DFT results

[HSE06 ΔSCF on r2SCAN+rVV10 geometries] pristine GaN (10-10) facet, Cl atom (bonded to Cl) of intact adsorbed Cl2, surface coverage 1.01 nm⁻² (remark: not checked against measurements; at best metastable, as a reacted form is lower; less sure, as electrons probably drifted into a level that the hole pulls down): chemical shift ΔEb of the chlorine 2p3/2 binding energy relative to chlorine bonded to chlorine in Cl2 vapour = -5.37 eV
[PBEsol ΔSCF on r2SCAN+rVV10 geometries] amorphous HfO2 surface with OH at an areal density of 6.7 nm⁻², Cl atom (bonded to Si; accepting an H bond from O; one of 2 alike) of intact adsorbed Si2Cl6, surface coverage 0.84 nm⁻² (remark: not checked against measurements; one small patch, and a learned potential made the glass; at best metastable, as a reacted form is lower): EB(Cl 2p3/2) − EB(Cl 2p3/2, Cl bonded to Si in Si2Cl6 gas) = -3.73 eV
[HSE06 ΔSCF on r2SCAN+rVV10 geometries] fluorinated wurtzite ZnO(10-10), with 11.9 F per nm², Cl atom (bonded to Mo, and to 2 Zn of the surface) of intact adsorbed MoO2Cl2, coverage 0.75 per nm² (remark: not checked against measurements; the surface is metastable, as it has a lower form; partly dissociated, with a bond stretched by over 18%; at best metastable, as a reacted form is lower; a bond of the surface opens): EB(Cl 2p3/2) − EB(Cl 2p3/2, Cl bonded to Mo in MoO2Cl2 gas) = -1.29 eV
[HSE06 ΔSCF on r2SCAN+rVV10 geometries] hydroxyl-covered anatase TiO2(001) with a terminal OH density of 4.7 × 10¹⁴ cm⁻², Cl atom (bonded to Al; accepting an H bond from O) of intact adsorbed AlMe2Cl, surface coverage 0.78 nm⁻² (remark: not checked against measurements; the real surface's full reconstruction is left out; at best metastable, as a reacted form is lower): Cl 2p3/2 CLS relative to Cl bonded to Al in gas-phase dimethylaluminium chloride = -1.58 eV
[PBEsol ΔSCF on r2SCAN+rVV10 geometries] dried amorphous SiO2, with strained, exposed Si and 1.4 free OH per nm², Cl atom (in Cl5Ta; bonded to Ta; Cl-Ta 2.26 Å) of reacted TaCl5 (inserted into a surface Si-O bond), coverage 0.69 per nm² (remark: not checked against measurements; one small patch, and a learned potential made the glass; the surface is metastable, as it has a lower form; other products may be lower): Cl 2p3/2 chemical shift referenced to gas-phase TaCl5, mean of 5 Cl bonded to Ta = -0.73 eV
[PBEsol ΔSCF on r2SCAN+rVV10 geometries] fluorinated bixbyite Y2O3(111), with 3.1 bridging F per nm², Cl atom (in ClMoO2; bonded to Mo) of reacted MoO2Cl2 (split into ClMoO2 (on O and Y) and Cl (on Y)), coverage 0.52 per nm² (remark: not checked against measurements; other products may be lower): EB(Cl 2p3/2) − EB(Cl 2p3/2, Cl bonded to Mo in MoO2Cl2 gas) = -1.76 eV
[PBEsol ΔSCF on r2SCAN+rVV10 geometries] 4H-SiC (11-20), clean, Cl atom (bonded to Hf; Cl-Hf 2.32 Å) of intact adsorbed HfCl4, surface coverage 0.93 nm⁻² (remark: not checked against measurements): EB(Cl 2p3/2) − EB(Cl 2p3/2, Cl bonded to Hf in HfCl4 gas) = -1.38 eV
[PBEsol ΔSCF on r2SCAN+rVV10 geometries] adsorbate-free (111) surface of CoSi2 with Si/Co/Si as its top three atomic layers, Cl atom (in AlCl2; bonded to Al; one of 2 alike) of reacted AlMeCl2 (split into AlCl2 (on Co) and CH3 (on Si)), surface coverage 0.91 nm⁻² (remark: not checked against measurements; other products may be lower): core-level Cl 2p3/2 binding-energy shift (relative to Cl bonded to Al in gaseous AlMeCl2, after adding the adsorbate-free surface's work function) = -2.36 eV
[r2SCAN ΔSCF on r2SCAN+rVV10 geometries] uncovered (110) face of tungsten, Cl atom (bonded to Zr, and to W of the surface; one of 3 alike) of intact adsorbed ZrCl4, surface coverage 0.88 nm⁻² (remark: not checked against measurements; partly dissociated, with a bond stretched by over 18%): BE(Cl 2p3/2) + Φ(adsorbate-free surface) − BE(Cl 2p3/2, Cl bonded to Zr in ZrCl4 gas) = -2.17 eV, Cl 2p3/2 BE shift, initial-state part (adsorbate-free surface WF added, reference: Cl bonded to Zr in gas-phase ZrCl4) = 0.36 eV, Cl 2p3/2 BE shift due to final-state effects, referenced to Cl bound to Zr in ZrCl4 vapor (WF of the adsorbate-free surface added to the BE) = -2.53 eV
[RPBE ΔSCF on r2SCAN+rVV10 geometries] uncovered (110) face of tantalum, Cl atom (in Cl3W; bonded to W, and to 3 Ta of the surface; one of 3 alike) of the adsorbed product of the step WCl4* → WCl3* + Cl* (earlier: WCl5 dissociates at its bond to Cl), surface coverage 0.81 nm⁻² (remark: not checked against measurements; the product may have lower forms): BE(Cl 2p3/2) + Φ(adsorbate-free surface) − BE(Cl 2p3/2, Cl bonded to H in HCl gas) = -2.61 eV
[PBEsol ΔSCF on r2SCAN+rVV10 geometries] AlN(10-10), with one OH on each top Al and one H on each top N, Cl atom (bonded to Si; accepting an H bond from N; one of 2 alike) of intact adsorbed SiH2Cl2, coverage 1.08 per nm² (remark: not checked against measurements; the surface is metastable, as it has a lower form): EB(Cl 2p3/2) − EB(Cl 2p3/2, Cl bonded to Si in SiH2Cl2 gas) = -3.30 eV
[r2SCAN ΔSCF on r2SCAN+rVV10 geometries] clean (010)-oriented NiSi surface (Pnma convention, b shorter than a and c), Cl atom (bonded to Si, and to Ni of the surface) of intact adsorbed SiMe2Cl2, surface coverage 0.89 nm⁻² (remark: not checked against measurements; the thin slab distorts; the surface is metastable, as it has a lower form; at best metastable, as a reacted form is lower): core-level Cl 2p3/2 binding-energy shift (relative to Cl bonded to Si in gaseous SiMe2Cl2, after adding the adsorbate-free surface's work function) = -0.69 eV, initial-state part of the Cl 2p3/2 shift (relative to Cl bonded to Si in gaseous SiMe2Cl2, after adding the adsorbate-free surface's work function) = 1.53 eV, final-state (screening) part of the Cl 2p3/2 shift (relative to Cl bonded to Si in gaseous SiMe2Cl2, after adding the adsorbate-free surface's work function) = -2.22 eV
[HSE06 ΔSCF on r2SCAN+rVV10 geometries] pristine InAs (110) facet, Cl atom (in ClMoO2; bonded to Mo) of the adsorbed product of the step MoO2Cl2 → MoO2Cl* + Cl*, surface coverage 0.64 nm⁻² (remark: not checked against measurements; the product may have lower forms; less sure, as electrons probably drifted into a level that the hole pulls down): EB(Cl 2p3/2) − EB(Cl 2p3/2, Cl bonded to Mo in MoO2Cl2 gas) = -2.38 eV